First-principles data

We ran GGA-PBEsol on the (001) facet of Cu3 Nb2 O8 (P-1) (11.5 Å film) (remark: not the ground state) and found that its density of states within about 0.2 eV of the Fermi level is 0.191 states/eV per atom, its spin polarisation near the Fermi level is 38.01 % and its largest spin moment on one atom is 0.574 μB.

We ran BEEF-vdW on 2H-NbSe2 and found that its density of states within about 0.4 eV of the Fermi level is 0.741 states/eV per atom.

When Ag4 Al1 Zn2 (Cmmm) is calculated with rMS-RPBEl (remark: doubtful), the density of states within about 0.4 eV of the Fermi level is 0.271 states/eV per atom.

When the (001) facet of Ca3 Cr1 N3 (Cmcm) (10.0 Å film) is calculated with GGA-PBEsol, the surface energy is 0.85 J/m2.

We ran WC on a P-for-C substitution (site 1 of 3) in C5 N3 Zr8 (R-3m) (20% P) and found that its density of states within about 0.4 eV of the Fermi level is 0.278 states/eV per atom.

We ran SevenNet-0 (machine-learned potential) on Co11 Pb5 (Pm-3m) and found that its bulk modulus is 135 GPa.

We ran SevenNet-0 (machine-learned potential) on the (11-20) facet of Cs1 Rh1 Se2 (P-3m1) (5.8 Å film) and found that its surface energy is 0.19 J/m2.

We ran SCAN+rVV10 on a Pb-for-In substitution (site 4 of 4) in As7 Ga4 In4 Sb1 (Pm) (1 in 8) (remark: doubtful: it includes the strain energy of another functional's geometry) and found that its substitution energy is 1.31 eV.